With HSE06 (partly with r2SCAN force constants) + T-matrix and Boltzmann transport, we obtain for the Sc_{Si} defect in 3C-carborundum [F-43m, #216] (-1 charge state, 1 × 10²⁰ defects per cm³, excluding phonon scattering by free carriers) (remark: the same calculation in r2SCAN missed its lab check on dopants that give free carriers; the defect's scattering is probably a little low; may not be converged in the phonon mesh; from a small supercell, whose images affect the defect strongly) a phonon thermal conductivity kph at room temperature for a Casimir length of 20 nm of 31.4 W/(m·K), a phonon thermal conductivity kph at room temperature for a Casimir length of 100 nm of 70.9 W/(m·K) and a phonon thermal conductivity kph at room temperature for a Casimir length of 1000 nm of 125 W/(m·K).